Relaxed structures from a DFT study of a C dangling bond (backed by three Si) near the interface of SiO2 on the polar faces of 4H-SiC (model 3)

They can include metastable forms and reference structures, such as a clean host or a free molecule. Learned potentials proposed many of the starting structures, and made any amorphous part.

A reaction's end (C91H8O62Si119), relaxed in r2SCAN:
280
Lattice="11.0972 0 0 -0.4268 11.089 0 -0.2774 0.1456 26.3739" pbc="T T T"
C 4.12 4.499 0.599
C 3.271 7.487 0.582
C 0.035 0.055 0.741
C 8.029 0.791 0.665
C 5.026 1.528 0.691
C 1.956 2.186 0.745
C 10.126 3.014 0.721
C 7.132 3.767 0.67
C 1.151 5.223 0.736
C 5.506 9.648 0.669
C 9.295 5.969 0.784
C 6.309 6.711 0.752
C 0.33 8.175 0.784
C 8.507 8.986 0.814
C 2.412 10.412 0.835
Si 3.713 2.754 1.228
Si 9.769 1.266 1.267
Si 6.734 2.03 1.302
Si 0.723 3.5 1.328
Si 8.846 4.245 1.313
Si 5.847 4.984 1.297
Si 2.862 5.742 1.258
Si 8.027 7.206 1.335
Si 5.009 7.943 1.293
Si 4.186 10.887 1.275
Si -0.108 6.458 1.36
Si 2.026 8.659 1.367
Si 10.227 9.448 1.399
Si 7.171 10.187 1.362
Si 1.622 0.546 1.613
C 9.727 1.277 3.193
C 6.725 2.023 3.192
C 3.72 2.762 3.158
C 0.744 3.5 3.222
C 8.852 4.238 3.208
C 5.856 4.981 3.188
C 2.882 5.731 3.171
C -0.1 6.46 3.244
C 8.014 7.218 3.222
C 5.007 7.942 3.191
C 7.163 10.164 3.234
C 4.167 10.889 3.192
C 2.037 8.667 3.255
C 10.175 9.427 3.277
C 1.612 0.544 3.403
Si 6.298 0.299 3.842
Si 8.437 2.51 3.83
Si 5.434 3.257 3.813
Si 2.456 4.002 3.821
Si 7.574 5.476 3.831
Si 4.581 6.216 3.825
Si 6.721 8.433 3.842
Si 3.342 1.049 3.879
Si 0.309 1.794 3.9
Si 10.563 4.737 3.854
Si 1.608 6.945 3.865
Si 9.724 7.697 3.873
Si 3.74 9.169 3.855
Si 0.765 9.887 3.939
Si 8.877 10.653 3.867
C 6.3 0.294 5.737
C 8.435 2.512 5.731
C 5.441 3.256 5.715
C 2.461 4 5.727
C 10.571 4.739 5.749
C 7.576 5.476 5.729
C 4.585 6.217 5.724
C 6.72 8.428 5.737
C 3.328 1.045 5.767
C 0.319 1.788 5.781
C 1.61 6.951 5.759
C 9.718 7.695 5.765
C 3.738 9.173 5.752
C 0.76 9.901 5.813
C 8.868 10.648 5.76
Si 6.722 2.022 6.347
Si 5.864 4.984 6.346
Si 1.61 0.553 6.402
Si 9.712 1.285 6.381
Si 3.74 2.774 6.366
Si 0.756 3.514 6.382
Si 8.862 4.243 6.354
Si 2.886 5.721 6.372
Si -0.097 6.465 6.386
Si 8.006 7.2 6.365
Si 5.013 7.936 6.368
Si 2.04 8.669 6.407
Si 10.142 9.415 6.409
Si 7.155 10.149 6.368
Si 4.17 10.894 6.38
C 6.72 2.018 8.23
C 3.733 2.772 8.249
C 8.87 4.248 8.237
C 5.862 4.985 8.233
C 1.604 0.554 8.296
C 9.715 1.28 8.257
C 0.761 3.513 8.272
C 2.882 5.723 8.264
C -0.091 6.474 8.277
C 8.013 7.202 8.25
C 5.009 7.933 8.258
C 2.035 8.674 8.297
C 10.144 9.419 8.301
C 7.156 10.14 8.256
C 4.162 10.891 8.263
Si 7.155 3.753 8.836
Si 10.988 0.057 8.931
Si 8.007 0.782 8.863
Si 5.003 1.536 8.872
Si 2.04 2.283 8.919
Si 10.145 3.003 8.875
Si 4.152 4.489 8.888
Si 1.18 5.239 8.913
Si 9.298 5.979 8.882
Si 6.307 6.711 8.869
Si 3.306 7.438 8.922
Si 0.328 8.195 8.946
Si 8.442 8.915 8.92
Si 5.444 9.657 8.885
Si 2.457 10.402 8.917
C 8.001 0.77 10.736
C 7.159 3.755 10.7
C 6.315 6.715 10.748
C 10.981 0.065 10.843
C 4.992 1.535 10.757
C 2.043 2.289 10.828
C 10.146 2.993 10.755
C 4.144 4.49 10.782
C 1.174 5.242 10.814
C 9.316 5.983 10.768
C 3.297 7.433 10.833
C 8.453 8.905 10.836
C 5.441 9.65 10.77
C 2.453 10.407 10.812
C 0.334 8.21 10.867
Si 6.72 2.022 11.287
Si 8.877 4.247 11.314
Si 5.873 4.986 11.311
Si 1.604 0.56 11.443
Si 9.665 1.293 11.429
Si 0.737 3.516 11.415
Si 8.021 7.159 11.44
Si 5.021 7.919 11.395
Si 7.152 10.139 11.391
Si 4.169 10.892 11.394
Si 3.759 2.78 11.47
Si 2.87 5.703 11.478
Si -0.089 6.479 11.467
Si 2.048 8.698 11.495
Si 10.147 9.438 11.518
C 6.714 2.002 13.098
C 8.903 4.258 13.136
C 5.855 4.991 13.128
C 1.605 0.593 13.326
C 0.707 3.522 13.296
C 5.026 7.886 13.269
C 7.138 10.114 13.267
C 4.189 10.888 13.278
C 9.611 1.304 13.356
C 2.864 5.681 13.44
C -0.064 6.491 13.389
C 8.026 7.115 13.369
C 2.079 8.726 13.432
C 3.79 2.786 13.452
C 10.153 9.465 13.484
Si 6.321 0.338 13.777
Si 0.238 1.799 13.847
Si 3.36 1.029 13.922
Si 8.282 2.658 13.865
Si 5.646 3.305 13.896
Si 10.511 4.763 13.892
Si 7.535 5.27 13.887
Si 4.631 6.144 13.868
Si 6.738 8.357 13.851
Si 2.387 3.919 14.047
Si 1.649 7 14.04
Si 9.714 7.688 14.023
Si 3.853 9.166 13.968
Si 8.776 10.666 14.004
Si 0.805 9.998 14.073
C 7.162 3.733 15.115
O 6.441 0.558 15.394
O 3.423 0.85 15.546
O 0.09 1.869 15.461
O 10.205 4.828 15.523
O 4.852 5.943 15.481
H 9.7 7.655 15.506
O 6.7 8.257 15.477
O 4.221 9.149 15.602
O 8.453 10.683 15.64
O 2.049 3.641 15.682
O 1.775 7.201 15.678
O 1.014 10.247 15.72
H 7.168 3.726 16.2
Si 1.013 2.65 16.528
Si 5.543 8.749 16.501
Si 7.104 11.106 16.459
Si 2.401 0.171 16.6
Si 10.509 4.883 17.109
Si 4.707 6.047 17.078
Si 1.863 6.756 17.232
O 1.705 1.449 17.344
O 6.293 9.955 17.287
O 7.905 1.205 17.469
O 0.003 3.431 17.521
O 0.583 5.878 17.503
O 3.172 5.864 17.494
O 5.201 7.536 17.514
O 5.513 4.864 17.804
O 2.73 10.533 17.815
O 9.319 5.489 18.031
O 1.833 7.853 18.42
Si 7.602 1.666 18.966
O 7.04 3.18 19.018
Si 5.727 4.103 19.212
O 10.513 7.644 19.428
Si 2.587 10.53 19.428
Si 9.63 6.266 19.451
O 4.469 3.173 19.632
O 6.531 0.679 19.694
Si 0.915 8.218 19.719
O 8.999 1.605 19.785
O 1.161 9.83 19.836
O 3.838 9.614 19.923
O 8.182 6.674 20.022
O 3.071 0.936 20.067
O 5.983 5.218 20.352
O 10.428 5.167 20.357
O 5.886 7.873 20.51
Si 3.851 2.179 20.766
Si 6.775 6.554 20.795
Si 4.782 8.931 21.045
O 1.364 7.623 21.169
Si 6.282 0.598 21.307
Si 9.055 1.689 21.393
O 5.031 1.545 21.68
O 2.922 3.045 21.759
O 9.408 3.189 21.835
Si 10.356 4.492 21.824
O 5.583 10.157 21.762
O 10.134 0.661 22.005
O 7.609 1.228 21.989
O 3.821 8.12 22.049
O 2.791 5.693 22.092
Si 2.471 7.271 22.298
O 7.106 6.395 22.377
O 0.692 4.132 22.452
Si 2.294 4.249 22.628
O 9.645 5.569 22.774
O 8.74 9.637 23.253
Si 8.258 6.002 23.432
Si 9.504 11.057 23.443
O 2.015 7.595 23.858
O -0.124 11.016 24.111
O 2.705 4.188 24.211
O 8.671 7.281 24.312
Si 8.06 8.743 24.42
O 9.034 0.833 24.464
O 7.77 4.914 24.494
O 6.453 8.619 24.52
O 5.279 4.131 24.603
O 7.147 2.433 24.658
O 3.961 9.113 24.681
O 5.961 11.106 24.66
O 4.08 6.407 24.754
Si 3.168 7.733 25.047
Si 3.918 4.824 25.106
Si 7.594 0.994 25.186
Si 6.759 3.879 25.192
Si 5.385 9.677 25.188
Si 0.822 0.393 25.559
O 1.363 1.967 25.698
O 8.542 9.442 25.788
O 1.746 10.548 25.783
H 4.755 1.656 25.966
H 9.883 3.184 25.996
H 0.82 5.363 26.011
H 6.051 6.856 26.03
H 9.054 6.129 26.069
H 0.053 8.332 26.059

A reaction's end (C91H8O62Si119), relaxed in r2SCAN:
280
Lattice="11.0972 0 0 -0.4268 11.089 0 -0.2774 0.1456 26.3739" pbc="T T T"
H 1.787 3.166 0.472
C 2.118 2.097 0.556
C 4.115 4.495 0.603
C 3.263 7.486 0.588
C 0.04 0.069 0.715
C 8.047 0.784 0.657
C 5.087 1.499 0.685
C 10.07 3.016 0.697
C 7.118 3.765 0.667
C 5.512 9.637 0.668
C 1.122 5.255 0.759
C 9.284 5.976 0.791
C 6.306 6.71 0.756
C 0.323 8.193 0.798
C 8.508 8.986 0.81
C 2.414 10.405 0.827
Si 9.774 1.32 1.232
Si 3.823 2.731 1.218
Si 6.775 2.022 1.3
Si 8.849 4.222 1.279
Si 5.852 4.985 1.301
Si 2.854 5.742 1.27
Si 8.022 7.208 1.34
Si 5.008 7.939 1.296
Si 4.2 10.871 1.264
Si 0.441 3.644 1.39
Si -0.138 6.495 1.38
Si 2.022 8.659 1.385
Si 10.218 9.467 1.402
Si 7.178 10.191 1.358
Si 1.605 0.556 1.583
C 3.728 2.756 3.139
C 9.725 1.268 3.192
C 6.732 2.022 3.191
C 0.747 3.5 3.221
C 8.834 4.251 3.213
C 5.852 4.984 3.19
C 2.877 5.734 3.175
C 8.009 7.223 3.228
C 5.004 7.942 3.193
C 7.162 10.164 3.232
C 4.165 10.886 3.183
C -0.11 6.468 3.258
C 2.033 8.665 3.265
C 10.171 9.434 3.278
C 1.614 0.559 3.374
Si 6.301 0.3 3.838
Si 8.444 2.515 3.826
Si 5.445 3.257 3.811
Si 2.462 4.003 3.809
Si 7.57 5.48 3.837
Si 4.58 6.218 3.828
Si 6.718 8.437 3.844
Si 3.345 1.047 3.868
Si 0.294 1.789 3.893
Si 10.536 4.748 3.868
Si 1.601 6.946 3.874
Si 9.715 7.706 3.88
Si 3.739 9.169 3.857
Si 0.762 9.894 3.932
Si 8.873 10.661 3.869
C 6.297 0.295 5.734
C 8.435 2.514 5.731
C 5.44 3.257 5.712
C 2.461 3.999 5.718
C 7.571 5.481 5.736
C 4.582 6.218 5.725
C 6.716 8.43 5.739
C 3.326 1.046 5.757
C 0.319 1.788 5.775
C 10.568 4.741 5.756
C 1.606 6.952 5.764
C 9.714 7.699 5.77
C 3.737 9.175 5.752
C 0.758 9.908 5.807
C 8.863 10.647 5.764
Si 6.723 2.023 6.345
Si 5.862 4.987 6.348
Si 1.608 0.557 6.399
Si 9.709 1.286 6.379
Si 3.74 2.774 6.361
Si 0.756 3.513 6.379
Si 8.856 4.244 6.356
Si 2.884 5.721 6.372
Si -0.1 6.468 6.39
Si 8.002 7.204 6.37
Si 5.011 7.938 6.37
Si 2.037 8.673 6.406
Si 10.139 9.42 6.41
Si 7.152 10.15 6.369
Si 4.169 10.896 6.378
C 6.718 2.02 8.229
C 3.731 2.773 8.245
C 8.868 4.249 8.239
C 5.859 4.985 8.235
C 1.603 0.556 8.294
C 9.714 1.281 8.257
C 0.76 3.514 8.27
C 2.879 5.723 8.264
C -0.094 6.476 8.28
C 8.01 7.205 8.254
C 5.006 7.934 8.259
C 2.031 8.676 8.296
C 10.143 9.421 8.302
C 7.153 10.142 8.258
C 4.159 10.893 8.261
Si 7.152 3.753 8.837
Si 10.987 0.059 8.931
Si 8.006 0.783 8.863
Si 5.001 1.537 8.871
Si 2.038 2.284 8.918
Si 10.144 3.004 8.875
Si 4.15 4.489 8.888
Si 1.177 5.239 8.913
Si 9.295 5.98 8.884
Si 6.304 6.713 8.871
Si 3.303 7.439 8.922
Si 0.326 8.197 8.947
Si 8.44 8.917 8.922
Si 5.441 9.658 8.885
Si 2.455 10.403 8.916
C 7.999 0.771 10.736
C 7.157 3.755 10.701
C 6.313 6.716 10.749
C 10.98 0.066 10.843
C 4.99 1.536 10.756
C 2.041 2.29 10.827
C 10.145 2.994 10.755
C 4.142 4.49 10.782
C 1.172 5.243 10.814
C 9.313 5.984 10.77
C 3.294 7.434 10.833
C 8.451 8.907 10.837
C 5.438 9.651 10.771
C 2.451 10.407 10.812
C 0.332 8.211 10.868
Si 6.718 2.023 11.287
Si 8.876 4.247 11.315
Si 5.87 4.986 11.312
Si 1.603 0.561 11.443
Si 9.663 1.294 11.43
Si 0.735 3.517 11.416
Si 8.019 7.161 11.441
Si 5.019 7.92 11.396
Si 7.15 10.14 11.392
Si 4.167 10.892 11.394
Si 3.757 2.78 11.47
Si 2.868 5.703 11.478
Si -0.09 6.48 11.468
Si 2.045 8.699 11.496
Si 10.145 9.44 11.52
C 6.712 2.002 13.098
C 8.902 4.258 13.137
C 5.853 4.991 13.128
C 1.603 0.593 13.327
C 0.706 3.523 13.296
C 5.024 7.886 13.27
C 7.136 10.115 13.267
C 4.186 10.888 13.278
C 9.609 1.304 13.356
C 2.862 5.681 13.44
C -0.066 6.492 13.389
C 8.024 7.115 13.37
C 2.077 8.727 13.433
C 3.788 2.786 13.452
C 10.151 9.466 13.485
Si 6.318 0.338 13.777
Si 0.236 1.8 13.848
Si 3.357 1.029 13.923
Si 8.28 2.658 13.866
Si 5.644 3.305 13.896
Si 10.509 4.764 13.892
Si 7.533 5.27 13.888
Si 4.63 6.143 13.871
Si 6.736 8.357 13.852
Si 2.385 3.919 14.047
Si 1.648 7.001 14.041
Si 9.712 7.688 14.023
Si 3.85 9.166 13.97
Si 8.773 10.666 14.005
Si 0.804 9.998 14.075
C 7.16 3.733 15.116
O 6.436 0.557 15.394
O 3.421 0.85 15.547
O 0.088 1.87 15.461
O 10.205 4.828 15.523
O 4.853 5.94 15.483
H 9.698 7.655 15.507
O 6.697 8.257 15.478
O 4.218 9.149 15.604
O 8.45 10.683 15.64
O 2.047 3.641 15.682
O 1.777 7.201 15.678
O 1.014 10.248 15.722
H 7.166 3.726 16.201
Si 1.011 2.651 16.529
Si 5.54 8.748 16.502
Si 7.099 11.106 16.458
Si 2.4 0.172 16.602
Si 10.509 4.885 17.109
Si 4.709 6.043 17.081
Si 1.866 6.755 17.232
O 1.703 1.45 17.346
O 6.291 9.954 17.288
O 7.897 1.209 17.464
O 0.001 3.432 17.521
O 0.585 5.878 17.502
O 3.173 5.861 17.494
O 5.2 7.534 17.514
O 5.515 4.862 17.81
O 2.729 10.537 17.819
O 9.319 5.493 18.029
O 1.838 7.854 18.418
Si 7.604 1.663 18.966
O 7.046 3.178 19.025
Si 5.734 4.102 19.219
Si 9.633 6.267 19.45
O 10.519 7.644 19.429
Si 2.59 10.533 19.433
O 4.475 3.174 19.643
O 6.53 0.677 19.693
Si 0.921 8.215 19.72
O 9.004 1.587 19.776
O 1.167 9.827 19.843
O 3.842 9.617 19.923
O 8.185 6.682 20.013
O 3.075 0.938 20.075
O 5.992 5.218 20.357
O 10.427 5.167 20.355
O 5.886 7.873 20.498
Si 3.859 2.177 20.776
Si 6.78 6.561 20.792
Si 4.786 8.931 21.042
O 1.374 7.61 21.165
Si 6.29 0.594 21.308
Si 9.07 1.67 21.384
O 5.041 1.54 21.686
O 2.936 3.042 21.777
O 9.436 3.166 21.818
Si 10.361 4.482 21.818
O 5.59 10.153 21.761
O 10.143 0.632 21.992
O 7.622 1.219 21.983
O 3.827 8.12 22.049
O 2.81 5.69 22.107
Si 2.48 7.268 22.299
O 0.702 4.141 22.441
O 7.114 6.416 22.372
Si 2.3 4.248 22.636
O 9.635 5.546 22.769
O 8.709 9.615 23.233
Si 8.256 5.997 23.43
Si 9.494 11.021 23.425
O 2.019 7.598 23.856
O -0.131 10.91 24.09
O 2.691 4.19 24.228
O 8.689 7.27 24.31
O 9.044 0.811 24.444
Si 8.059 8.724 24.419
O 7.736 4.925 24.485
O 6.455 8.59 24.532
O 7.136 2.42 24.645
O 5.27 4.114 24.61
O 3.971 9.109 24.68
O 5.987 11.087 24.661
O 4.076 6.408 24.764
Si 3.166 7.739 25.049
Si 3.92 4.824 25.106
Si 7.617 0.994 25.179
Si 6.762 3.866 25.189
Si 5.399 9.666 25.186
Si 0.84 0.255 25.532
O 1.583 1.759 25.608
O 8.55 9.431 25.782
O 1.728 10.37 25.787
H 4.811 1.637 25.96
H 0.752 5.383 26.037
H 6.052 6.854 26.035
H 9.058 6.139 26.077
H 0.048 8.329 26.075

A reaction's end (C91H8O62Si119), relaxed in HSE06:
280
Lattice="11.0972 0 0 -0.4268 11.089 0 -0.2774 0.1456 26.3739" pbc="T T T"
C 4.113 4.495 0.613
C 3.268 7.485 0.595
C 8.027 0.789 0.682
C 5.023 1.527 0.711
C 10.124 3.014 0.74
C 7.128 3.766 0.686
C 5.503 9.646 0.689
C 0.033 0.056 0.759
C 1.951 2.183 0.757
C 1.148 5.222 0.755
C 9.29 5.97 0.8
C 6.306 6.711 0.771
C 0.328 8.174 0.802
C 8.507 8.981 0.823
C 2.406 10.413 0.84
Si 3.708 2.751 1.246
Si 9.767 1.266 1.286
Si 6.732 2.028 1.319
Si 0.721 3.498 1.348
Si 8.842 4.245 1.33
Si 5.841 4.982 1.312
Si 2.86 5.741 1.274
Si 5.005 7.942 1.31
Si 4.181 10.885 1.291
Si -0.111 6.457 1.377
Si 8.023 7.206 1.357
Si 2.024 8.66 1.381
Si 10.224 9.447 1.417
Si 7.171 10.183 1.376
Si 1.62 0.545 1.631
C 9.725 1.276 3.207
C 6.723 2.022 3.206
C 3.717 2.761 3.171
C 0.742 3.499 3.238
C 8.85 4.237 3.222
C 5.853 4.98 3.2
C 2.88 5.731 3.183
C 8.011 7.217 3.239
C 5.004 7.942 3.205
C 7.162 10.163 3.246
C 4.164 10.888 3.204
C -0.102 6.46 3.258
C 2.036 8.667 3.266
C 10.173 9.427 3.291
C 1.61 0.544 3.42
Si 8.435 2.509 3.841
Si 5.432 3.256 3.823
Si 2.454 4.002 3.833
Si 7.571 5.475 3.842
Si 4.579 6.216 3.836
Si 6.297 0.298 3.851
Si 3.341 1.049 3.891
Si 0.307 1.794 3.912
Si 10.56 4.737 3.865
Si 1.606 6.945 3.875
Si 9.722 7.697 3.885
Si 6.718 8.432 3.853
Si 3.739 9.169 3.866
Si 8.875 10.653 3.878
Si 0.764 9.886 3.95
C 6.298 0.294 5.743
C 8.434 2.512 5.737
C 5.439 3.256 5.721
C 2.46 4.001 5.734
C 7.574 5.475 5.736
C 4.584 6.216 5.731
C 6.718 8.428 5.745
C 3.327 1.045 5.775
C 0.318 1.788 5.789
C 10.57 4.74 5.757
C 1.609 6.951 5.766
C 9.717 7.695 5.773
C 3.737 9.173 5.759
C 0.759 9.901 5.822
C 8.866 10.647 5.768
Si 5.863 4.984 6.349
Si 1.609 0.553 6.406
Si 9.711 1.284 6.385
Si 6.721 2.022 6.35
Si 3.739 2.774 6.37
Si 0.756 3.514 6.386
Si 8.861 4.243 6.357
Si 2.885 5.721 6.376
Si -0.098 6.465 6.39
Si 8.005 7.2 6.368
Si 5.011 7.936 6.372
Si 2.039 8.669 6.412
Si 10.141 9.415 6.414
Si 7.154 10.148 6.372
Si 4.169 10.894 6.385
C 6.719 2.018 8.231
C 3.732 2.772 8.25
C 8.87 4.248 8.237
C 5.861 4.985 8.234
C 8.012 7.203 8.25
C 1.604 0.554 8.298
C 9.715 1.279 8.258
C 0.761 3.514 8.274
C 2.881 5.724 8.265
C -0.091 6.475 8.278
C 5.008 7.933 8.259
C 2.034 8.674 8.299
C 10.144 9.419 8.303
C 7.155 10.139 8.257
C 4.161 10.891 8.264
Si 7.155 3.753 8.832
Si 10.988 0.058 8.93
Si 8.007 0.781 8.86
Si 5.002 1.536 8.87
Si 2.039 2.283 8.918
Si 10.145 3.003 8.873
Si 4.151 4.489 8.886
Si 1.179 5.239 8.912
Si 9.299 5.979 8.879
Si 6.307 6.712 8.865
Si 3.305 7.438 8.922
Si 0.328 8.196 8.946
Si 8.442 8.915 8.919
Si 5.444 9.657 8.883
Si 2.456 10.402 8.917
C 8.001 0.769 10.729
C 10.147 2.993 10.749
C 7.16 3.755 10.693
C 6.316 6.716 10.74
C 10.981 0.066 10.838
C 4.991 1.535 10.751
C 2.043 2.29 10.824
C 4.142 4.49 10.777
C 1.174 5.244 10.809
C 9.317 5.984 10.761
C 3.296 7.434 10.829
C 8.454 8.905 10.83
C 5.441 9.65 10.766
C 2.453 10.407 10.809
C 0.335 8.211 10.863
Si 6.72 2.022 11.274
Si 8.879 4.248 11.302
Si 5.872 4.986 11.297
Si 1.604 0.561 11.435
Si 9.664 1.294 11.422
Si 0.737 3.518 11.406
Si 8.022 7.158 11.43
Si 5.022 7.919 11.385
Si 7.153 10.138 11.381
Si 4.17 10.893 11.387
Si 3.759 2.78 11.465
Si 2.87 5.704 11.472
Si -0.088 6.48 11.46
Si 2.049 8.699 11.49
Si 10.148 9.439 11.511
C 6.714 2.001 13.081
C 8.907 4.26 13.122
C 5.855 4.992 13.11
C 1.605 0.597 13.316
C 9.608 1.307 13.346
C 0.707 3.526 13.285
C 5.028 7.885 13.256
C 7.14 10.113 13.254
C 4.191 10.888 13.27
C 3.795 2.788 13.442
C 2.863 5.682 13.43
C -0.062 6.494 13.377
C 8.027 7.109 13.354
C 2.082 8.729 13.424
C 10.155 9.467 13.47
Si 6.326 0.338 13.764
Si 0.237 1.803 13.833
Si 8.28 2.661 13.845
Si 6.741 8.354 13.831
Si 3.36 1.03 13.911
Si 5.65 3.306 13.874
Si 10.512 4.768 13.881
Si 7.535 5.268 13.866
Si 4.632 6.143 13.854
Si 2.387 3.919 14.031
Si 1.65 7.004 14.031
Si 9.713 7.689 14.005
Si 3.858 9.166 13.955
Si 8.777 10.666 13.988
Si 0.807 10.001 14.061
C 7.162 3.735 15.087
O 6.456 0.562 15.378
O 0.087 1.877 15.443
O 3.421 0.848 15.533
O 10.206 4.841 15.512
O 4.856 5.937 15.463
H 9.694 7.66 15.487
O 6.711 8.251 15.455
O 4.236 9.143 15.584
O 8.46 10.679 15.621
O 2.048 3.641 15.662
O 1.77 7.207 15.667
O 1.012 10.255 15.705
H 7.165 3.729 16.171
Si 7.114 11.101 16.441
Si 1.011 2.657 16.507
Si 5.557 8.741 16.477
Si 2.394 0.178 16.586
Si 10.515 4.894 17.096
Si 4.712 6.045 17.058
Si 1.865 6.766 17.221
O 1.701 1.458 17.323
O 6.305 9.947 17.261
O 7.916 1.19 17.459
O 0.005 3.44 17.5
O 0.591 5.881 17.491
O 3.178 5.884 17.476
O 5.22 7.529 17.489
O 5.504 4.856 17.786
O 2.714 10.544 17.809
O 9.332 5.5 18.027
O 1.83 7.854 18.416
Si 7.609 1.66 18.951
O 7.041 3.17 18.987
Si 5.734 4.097 19.191
Si 9.63 6.279 19.446
O 10.52 7.65 19.43
Si 2.585 10.538 19.422
O 4.479 3.173 19.625
O 6.535 0.681 19.679
Si 0.92 8.222 19.719
O 9.001 1.594 19.775
O 1.166 9.832 19.836
O 3.837 9.624 19.914
O 8.18 6.7 19.998
O 3.068 0.944 20.059
O 6.004 5.215 20.322
O 10.406 5.184 20.368
O 5.875 7.864 20.511
Si 3.853 2.184 20.756
Si 6.78 6.555 20.777
Si 4.781 8.938 21.033
O 1.372 7.629 21.169
Si 6.285 0.603 21.289
Si 9.061 1.675 21.381
O 5.031 1.541 21.663
O 2.936 3.06 21.748
O 5.593 10.161 21.738
O 9.445 3.166 21.816
Si 10.362 4.486 21.822
O 10.117 0.636 22.009
O 7.606 1.24 21.971
O 3.817 8.143 22.046
O 2.804 5.708 22.098
Si 2.478 7.284 22.3
O 0.708 4.149 22.431
O 7.12 6.375 22.353
Si 2.307 4.26 22.62
O 9.639 5.526 22.801
O 8.759 9.625 23.281
Si 8.249 5.985 23.429
Si 9.499 11.054 23.458
O 2.029 7.601 23.862
O -0.13 11.044 24.129
O 2.708 4.19 24.204
O 8.659 7.266 24.302
Si 8.067 8.732 24.438
O 9.016 0.819 24.473
O 7.741 4.916 24.498
O 6.461 8.629 24.541
O 5.268 4.117 24.627
O 7.143 2.43 24.679
O 3.969 9.104 24.7
O 5.951 11.107 24.687
O 4.076 6.399 24.773
Si 3.91 4.817 25.118
Si 3.173 7.728 25.059
Si 7.586 0.992 25.204
Si 6.749 3.875 25.208
Si 5.388 9.675 25.21
Si 0.819 0.401 25.58
O 1.36 1.971 25.731
O 8.552 9.408 25.814
O 1.74 10.559 25.807
H 4.753 1.655 25.987
H 9.881 3.182 26.017
H 0.817 5.359 26.032
H 9.042 6.137 26.086
H 6.048 6.858 26.051
H 0.049 8.332 26.079
